First-principles data

1. AlGaS2F2 [Pm]: PET-MAD-S 1.6+D3(BJ) (machine-learned potential) mixing enthalpy with respect to P3m1 GaSF and P3m1 AlSF -1.540 meV atom⁻¹